Compound	Symmetry	Theory	Shear modulus [GPa]	Young's modulus [GPa]
NaCa2N	#194	DFT-r2SCAN	10.1	26.8
AgPaO3	#167	DFT-r2SCAN	45	122
lanthanum orthovanadate	#14	DFT-r2SCAN	43	112
NeIr4P12	#204	DFT-r2SCAN	131	318
Ba2Mg(BO3)2	#166	DFT-r2SCAN	28	76
NaHCl2	#12	r2SCAN+rVV10	6.6	17.2
MgTi2CN2	#164	DFT-r2SCAN	177.4	423
LaRu4B4	#86	DFT-r2SCAN	103.6	271
PrPdSi3	I4mm	DFT-r2SCAN	54	140
MgNiGa5	#123	DFT-r2SCAN	18	50
NbNi5Ga4	P-3m1	DFT-r2SCAN	62	167
Ra2SmBiO6	#225	DFT-r2SCAN	70	177